DFT results

Task: estimate the BEEF-vdW result for Ti substituting for Nb (next to 4 Ge, 4 Nb, 4 Ni and 1 Si) in Nb2Ni2GeSi (space group P4mm) (1 in 8).
Answer: density of states within about 0.4 eV of the Fermi level 0.739 states/eV per atom

Q: What does HSE06 give for Pd4Au3Al (space group I4/mmm)?
A: The density of states within about 0.4 eV of the Fermi level is 0.183 states/eV per atom.

Task: estimate the HSEsol result for neutral La_i in tetragonal La4Pt (space group I4/m) (25-atom simulation cell).
Answer: density of states within about 0.4 eV of the Fermi level 0.924 states/eV per atom

Q: What does HSE06 give for Al_Sn (9-fold site) in monoclinic Ca3Ni2Sn4 (space group C2/m) (1 out of 16)?
A: The density of states within about 0.4 eV of the Fermi level is 0.374 states/eV per atom.

Task: estimate the vdW-DF-cx result for Ca4Cu (space group P-1).
Answer: density of states within about 0.4 eV of the Fermi level 0.948 states/eV per atom

Q: What does HSE06 give for Zr_Nb in tetragonal Nb4NiAs (space group P4/mcc) (1 out of 16)?
A: The density of states within about 0.4 eV of the Fermi level is 0.583 states/eV per atom.

Q: What does r2SCAN give for Cu_Zn in orthorhombic TiAuZnGa (space group Pmmm) (1 out of 8)?
A: The density of states within about 0.4 eV of the Fermi level is 0.579 states/eV per atom.

Q: What does EV93 give for rhombohedral NiCu2Al2 (space group R3m)?
A: The density of states within about 0.4 eV of the Fermi level is 0.501 states/eV per atom.

Q: What does HSE06 give for tetragonal MgPd9Cu2 (space group P4/mmm)?
A: The density of states within about 0.4 eV of the Fermi level is 0.645 states/eV per atom.

Task: estimate the HSE03 result for Al_Ga (site 1 of 3) in tetragonal Sr2Pd3AuGa4 (space group P-4m2) (1 out of 16).
Answer: density of states within about 0.4 eV of the Fermi level 0.447 states/eV per atom

Q: What does HSE12s give for neutral Pd_Te in trigonal Pd2AuTe6 (space group P-31m) (27-atom simulation cell) (remark: doubtful: the cells may differ in a second way, such as a distortion that only some of them made, so their differences needn't come from the stated change)?
A: The density of states within about 0.4 eV of the Fermi level is 0.385 states/eV per atom.

Task: estimate the LDA result for cubic TaCo4Cu (space group F-43m).
Answer: density of states within about 0.4 eV of the Fermi level 1.368 states/eV per atom, spin polarisation near the Fermi level -36.57 % and largest spin moment on one atom 0.595 μB